With r²SCAN, we obtain for Nb2V3Al in R-3m (-2.4% biaxial strain in the (11-20) plane) a lattice constant a of 4.851 Å, a cell length c of 12.82 Å, a density of 6.808 g/cm3, an average distance from each atom to its closest neighbor of 2.579 Å, a minimum first-shell distance around Nb of 2.828 Å and a longest Nb bond length in the first coordination shell of 3.223 Å.

With HSE06, we obtain for ordered MgScMo$_{0.5}$W$_{0.5}$O$_{4}$ in C2/m (-1.5% uniaxial strain along [010]) (remark: not the ground state) a lattice constant a of 10.64 Å, a b of 6.218 Å, a cell length c of 5.866 Å, a density of 5.586 g/cm3, an average distance from each atom to its closest neighbor of 2.010 Å and a minimum first-shell distance around O of 1.964 Å.

Calculations on ZnBe$_{3}$Se$_{4}$ in P$\bar{4}$3m with r²SCAN yield a lattice constant a of 5.296 Å, a density of 4.564 g/cm3 and an average distance from each atom to its closest neighbor of 2.277 Å.

Calculations on InZnY$_{2}$ in Fm$\bar{3}$m with r²SCAN yield a lattice constant a of 7.340 Å, a density of 6.013 g/cm3, an average distance from each atom to its closest neighbor of 3.178 Å, a minimum first-shell distance around Y of 3.178 Å and a longest Y bond length in the first coordination shell of 3.178 Å.